Calculated properties

1. ScCdInO4 (R3m): PBE0+D3(BJ)-ATM computed Eg (direct) 3.544 eV